- atomic O on the Si/Ti-terminated C54-TiSi2(131) surface, axes a < b < c, 1.4 O atoms/nm², most stable site: r2SCAN+rVV10 on rescaled rev-vdW-DF2 geometries (remark: the same calculation in rev-vdW-DF2 missed its lab check on pure metals) adsorption energy (O taken from gaseous H2O minus H2, negative if exothermic) -2.03 eV
- P adatom on Rh(100), P at 1.7 at./nm², strongest binding site: r2SCAN+rVV10 on rescaled rev-vdW-DF2 geometries (remark: the same calculation in rev-vdW-DF2 missed its lab check on pure metals) adsorption energy (P taken from gaseous PH3 minus 3/2 H2, negative if exothermic) -3.12 eV
- clean (110) surface of AlSb, reaction GaCl(g) → GaCl* (adsorption of a growth species), 1.61 nm² supercell: HSE06-D3(BJ)//r2SCAN+rVV10 (remark: not checked against measurements) adsorption energy (negative if bound) -1.83 eV